Computed values

When an N vacancy near the interface of SiO2 on Si3N4 (interface 2, depth 6.2 Å into a-Si3N4, 3 silicon neighbors) is calculated with hybrid DFT (HSE06) (remark: one site in one model; a metastable level; the glass itself may hold the carrier; includes a wider rearrangement of the stack; not converged with the cell's size; this method missed its lab check), the trap energy E_T − E_V for the +3/+2 transition, with respect to the a-Si3N4 valence band is 0.69 eV, the thermodynamic transition level (+3/+2), energy below the conduction band minimum of amorphous Si3N4 is 3.76 eV, the trap energy E_T − E_V for the +3/+2 transition, with respect to the a-SiO2 valence band is 3.03 eV and the thermodynamic transition level (+3/+2), energy below the conduction band minimum of amorphous SiO2 is 4.44 eV.